First-principles data

r2SCAN predicts that Pd3CuZn4 (space group P4/mmm) (no spin) has a crystallographic density Dx of 9.86 g/cm³, a cohesive energy of 3.22 eV atom⁻¹ and a DOS at the Fermi level of 0.265 per eV per atom.

HSE06 gives PdPtSe2 (space group Pmmm) (carriers: both) a minimum same-k energy spacing between the topmost valence band and the next near the valence band maximum in HSE06 of 0.73 eV, an e–h direction contrast at the HSE06 level of 2.2 and a larger of the average electron and hole effective masses in HSE06 of 0.68 mₑ.

r2SCAN gives Li4Ti4Ni5Ge5 (space group I-4) a crystallographic density Dx of 6.08 g/cm³, a formation energy ΔEcp relative to the most competing phases of 6 meV atom⁻¹ and a cohesive energy of 4.36 eV atom⁻¹.

r2SCAN predicts that the C40 NbSi2 (0001) surface has a surface energy of 2.39 J/m2.